Compound; Symmetry; Functional; Result; experiment
RuRhP; F-43m; r²SCAN; cell volume per atom 13.9 Å³ per atom; -
orthorhombic CaZn3O4; Amm2; r²SCAN; cell volume per atom 12.5 Å³ per atom; -
monoclinic Nb4Cr2Ga3C3; C2/c; r²SCAN; cell volume per atom 13.6 Å³ per atom; -
antifluorite Rb2O; Fm-3m; r²SCAN+rVV10; "shear modulus of elasticity 11.6 GPa; Young's modulus (Y) 30.8 GPa; Poisson ratio 0.33; D_calc 4.14 g/cm3; K 30.2 GPa; Ranganathan–Ostoja-Starzewski anisotropy index 3.5"; density 4 g/cm³ (cubic, 298 K)